DFT results

CuS (copper(II) sulphide) (P-3m1) by r2SCAN+rVV10 => energy of formation -0.25 eV per atom [experiment: CuS (P63/mmc): formation enthalpy = -53.1 kJ/mol (298 K)]
CsRbCu2Se2 (P21/m) by r2SCAN+rVV10 => energy of formation -0.81 eV per atom
Sr2PdSiC6 (P-6m2) by DFT (r2SCAN) => energy of formation -0.34 eV per atom
Hf2NbHS6 (P63/mmc) by r2SCAN+D4 => energy of formation -1.44 eV per atom
WSCl4 (tungsten sulfide tetrachloride) (P-1) by r2SCAN+rVV10 => energy of formation -1.02 eV per atom
TiWS5 (Pmn21) by r2SCAN+rVV10 => energy of formation -1.03 eV per atom
Sc3NiC4 (Immm) by DFT (r2SCAN) => energy of formation -0.54 eV per atom
LiTc2B2 (P4/mbm) by DFT (PBEsol) => energy of formation -0.40 eV per atom
PbHgP2Se6 (P-1) by DFT (r2SCAN) => energy of formation -0.30 eV per atom
AcSbSe (P4/nmm) by DFT (r2SCAN) => energy of formation -1.75 eV per atom
TiMoC2 (R-3m) by DFT (r2SCAN) => energy of formation -0.52 eV per atom
K4Ge2SiTe6 (P1) by DFT (r2SCAN) => energy of formation -0.71 eV per atom